Simulation summary

Calculations on the (110) InGaS3 surface (C2/m, #12) (d_slab = 11.0 Å) with PET-MAD-S 1.6 (machine-learned potential) yield a γ_surf of 0.71 J m-2.

Calculations on the (11-20) RuPdSi4 surface (R-3m, #166) (d_slab = 8.1 Å) with r²SCAN (remark: doubtful: it includes the strain energy of another functional's geometry) yield a γ_surf of 1.28 J m-2.